1. C36 MgNi₂ (P6₃/mmc), (101̄0) facet: RPBE adsorption energy of H by RPBE -0.68 eV, adsorption energy of CH3 by RPBE 0.50 eV, adsorption energy of H less that of CH3 by RPBE -1.19 eV
2. Th6Mn23-type Zr₆Fe₂₃, (100) facet: RPBE adsorption energy of H by RPBE -0.83 eV, adsorption energy of OH by RPBE -1.84 eV, adsorption energy of H less that of OH by RPBE 1.01 eV
3. cubic AgCo₂Te₄ (Fd3̄m), (100) facet: RPBE adsorption energy of H by RPBE 0.33 eV
4. tetragonal dihafnium nitride (Hf₂N) (P4₂/mnm), (111) facet: RPBE adsorption energy of H by RPBE -1.107 eV
5. Ac2CdTl (Fm-3m), (110) surface: RPBE adsorption energy of H by RPBE -0.429 eV, adsorption energy of CO by RPBE -0.80 eV, adsorption energy of H less that of CO by RPBE 0.37 eV
6. cubic TiS2 (Fd-3m), (100) surface: RPBE adsorption energy of H by RPBE -0.29 eV
7. hexagonal MnAl₆Si₂ (P6̄2m), (101̄0) facet: RPBE adsorption energy of H by RPBE -0.29 eV
8. monoclinic calcium metavanadate (CaV₂O₆) (C2/m), (201̄) facet: RPBE adsorption energy of H by RPBE -0.02 eV
9. tetragonal SrAg₈Al₄ (I4/mmm), (100) facet: RPBE adsorption energy of H by RPBE -0.05 eV
10. rhombohedral Ti₃Ir₃Al₂ (R3m), (0001) facet: RPBE adsorption energy of H by RPBE -0.36 eV
11. tetragonal LaPd₂Ga₂ (P4/nmm), (112) facet: RPBE adsorption energy of H by RPBE -0.19 eV
12. rhombohedral Zr₅As₂Te₄ (R3̄m), (0001) facet: RPBE adsorption energy of H by RPBE 0.89 eV, adsorption energy of OH by RPBE 1.79 eV, adsorption energy of H less that of OH by RPBE -0.89 eV
13. tetragonal Tb₅Pd₂Sb (I4/mcm), (001) facet: RPBE adsorption energy of H by RPBE -0.75 eV
14. orthorhombic Mg₂Pd₅Bi (Pbam): RPBE adsorption energy of H by RPBE -0.62 eV
15. cubic Nb₄Al₂C (Fd3̄m), (111) facet: RPBE adsorption energy of H by RPBE -0.976 eV
16. tetragonal ThNi₂Zn₉ (I4₁/amd): RPBE (remark: −0.60 eV on another face) adsorption energy of H by RPBE -0.214 eV
17. tetragonal Ta₂Nb₅Ir (I4/mmm): RPBE adsorption energy of H by RPBE -0.853 eV
18. U2Ni21B6 (Fm-3m), (111) surface: RPBE adsorption energy of H by RPBE -0.54 eV, adsorption energy of CH3 by RPBE 0.60 eV, adsorption energy of H less that of CH3 by RPBE -1.13 eV
19. ScFeCo2 (Fm-3m), (110) surface, slab: large: RPBE adsorption energy of H by RPBE -0.62 eV, adsorption energy of S by RPBE -2.66 eV, adsorption energy of H less that of S by RPBE 2.04 eV
20. rhombohedral Bi₂AsTe (R3̄m), (0001) facet: RPBE adsorption energy of H by RPBE 0.61 eV
21. β-copper divanadate, (111̄) facet, slab: large: RPBE (remark: relaxed again into space group C2/m, with a volume 30% larger than its try's) adsorption energy of H by RPBE -1.11 eV
22. monoclinic Ti₈Si (C2/m), slab: large: RPBE adsorption energy of H by RPBE -0.96 eV
23. orthorhombic CuAu₄Ga (Cmmm), (131) facet, slab: large: RPBE adsorption energy of H by RPBE 0.14 eV, adsorption energy of S by RPBE -0.65 eV, adsorption energy of H less that of S by RPBE 0.80 eV
24. chalcopyrite ZnGeSb₂ (I4̄2d), (110) facet: RPBE (remark: relaxed again to a volume 9% larger than its try's) adsorption energy of H by RPBE 0.05 eV, adsorption energy of OH by RPBE 0.06 eV, adsorption energy of H less that of OH by RPBE -0.01 eV